Simulation summary

| Compound | Symmetry | Method | Remark | Result | experiment |
|---|---|---|---|---|---|
| talc (Mg3Si4O10(OH)2) | P-1, #2 | r2SCAN+rVV10 | - | bandgap pressure coefficient αP 39.0 meV/GPa; calculated band gap volume deformation potential -1.68 eV; calculated direct-gap volume deformation potential aV -1.68 eV; hydrostatic bulk modulus 43.0 GPa | bulk modulus = 35.5 GPa (talc, isothermal, Birch-Murnaghan fit, in situ P-V-T diffraction) |
| VOBrCl | C2 | r2SCAN+U+rVV10 | - | valence band DOS mass 7.4 m₀; Nv at room temperature 5e+20 cm⁻³; E(VB) − E(VB−1) in the spin channel of the valence-band maximum 0.00 eV | - |
| Ti2Mo2Ni | I4/mmm, #139 | r²SCAN | - | average partial charge on titanium by Bader partitioning 1.24 e; average partial charge on molybdenum by Bader partitioning -0.56 e; average partial charge on nickel by Bader partitioning -1.36 e | - |
| CaAg2Te2 | P-3m1 | r2SCAN + SOC | - | valence-band spin-orbit splitting ΔSO 0.66 eV; valence-band spin splitting 0.00 meV; linear-in-k valence-band spin-splitting parameter 0.00 eV Å; spin-orbit-induced spin splitting in the conduction band 0.00 meV; spin-splitting parameter α of the conduction band 0.00 eV Å | - |
| Ho3Pt2Ga9 | Immm, #71 | r²SCAN | - | unscreened Drude ħω_p 4.11 eV; lowest principal unscreened plasma frequency 2.82 eV; lowest bulk plasmon energy 14.91 eV; percentage of solar radiation absorbed by an opaque slab 42 %; visible light transmittance of a 10 nm film 18 %; spectral extent of optical hyperbolicity 0.01 eV | - |
| SrMgSi2P4 | I-4, #82 | r²SCAN | - | energy above the convex hull 85 meV/atom; cohesive energy 3.90 eV/atom; density 2.80 g/cm³ | - |
| Cu8Ga2Al | C2/m | r²SCAN | - | bulk modulus B0 146 GPa | - |
| Ag2SnSbSe4 | I4/mmm, #139 | r2SCAN+rVV10 | - | electronic density of states at the Fermi level N(EF) 0.40 per eV per atom | - |
| LaAg3Ga2 | C2/m | r²SCAN | - | average partial charge on lanthanum by Bader partitioning 1.52 e; average partial charge on silver by Bader partitioning -0.35 e; average partial charge on gallium by Bader partitioning -0.23 e | - |
| TlIr(SO4)2 | P-3, #147 | r²SCAN | - | Tl 6s orbital occupancy per atom 2.0; barycentre of the filled part of the Tl 6s band referenced to the valence band edge Ev -3.34 eV; Tl 6p orbital occupancy per atom 0.4; barycentre of the filled part of the Tl 6p band referenced to the valence band edge Ev -5.12 eV; Ir 5d orbital occupancy per atom 7.1; barycentre of the filled part of the Ir 5d band referenced to the valence band edge Ev -1.97 eV | - |
| MgIrZn | Imma, #74 | r²SCAN | metallic, and in good metals electrons carry most of the heat | electronic thermal conductivity from the Wiedemann–Franz law at room temperature 38 W m⁻¹ K⁻¹; bulk-to-shear modulus ratio 2.32; longitudinal speed of sound 4.71 km/s; sound velocity vT (shear mode) 2.47 km/s; average sound velocity 2.76 km/s; Debye temp. 329 K; minimum lattice thermal conductivity κ_min 0.86 W m⁻¹ K⁻¹ | - |
| Ni7AlSb2As2 | I4/mmm, #139 | r²SCAN | - | Ni 3d orbital occupancy per atom 8.9; EF-referenced center of mass of the occupied Ni 3d partial DOS -2.08 eV; Al 3p orbital occupancy per atom 2.5; EF-referenced center of mass of the occupied Al 3p partial DOS -4.00 eV; Sb 5s orbital occupancy per atom 1.8; EF-referenced center of mass of the occupied Sb 5s partial DOS -9.60 eV | - |